unstrained W by VASP (PBE) with frozen cores (remark: counted from the easy core) → energy of the hard core 147 meV per b
W–4Re strained −1% glide by VASP (PBE) with frozen cores (remark: counted from the easy core) → energy of the hard core 151 meV per b